At the r2SCAN level, the (001) face of Sr₃MgSn₃ in Pmmn (remark: on the second side of (001), N next to Sr, H to Sn) shows a final-state energy for NH₃ dissociation onto adjacent sites (r2SCAN) of -0.24 eV.

At the r2SCAN level, the (311̄) face of Sc₂Ta₂C₃ in C2/m (remark: on (31−1), next to Sc and Ta) shows a final-state energy for NH₃ dissociation onto adjacent sites (r2SCAN) of -2.18 eV.

According to r2SCAN, the (101) face of Li₂CaAg in Pnna (remark: on (101), next to Ca and Li) has a final-state energy for NH₃ dissociation onto adjacent sites (r2SCAN) of -1.62 eV.

According to r2SCAN, the (100) face of Sc₄AsS₃ in I4/mmm (remark: on (100), next to Sc) has a final-state energy for NH₃ dissociation onto adjacent sites (r2SCAN) of 0.12 eV.